Computed values

We ran SevenNet-l3i5 (machine-learned potential) on Li2O2Pb (C2/c) (remark: doubtful: it relaxed to a cell whose proportions differ from the given one's by over 8%) and found that its lowest optical phonon at the zone centre (negative if imaginary) is -135.7 cm⁻¹.

We ran PBEsol on GeO4Si (Cmmm) (+2.4% strain along the [001] axis, no transverse cell relaxation) and found that its lowest optical phonon at the zone centre (negative if imaginary) is 194.3 cm⁻¹.